Calculated properties

At the PBEsol level, Si: the Si(001) surface with 2 F added, structure 4a92a6 shows a total energy change from the initial state of -0.34 eV.